Computed values

| Formula | Space group | Functional | N_4d(EF) of Y in states/(eV·Y atom) | N_3d(EF) of Zn in states/(eV·Zn atom) |
|---|---|---|---|---|
| Y3MgZn4 | R-3m | r2SCAN | 0.93 | 0.012 |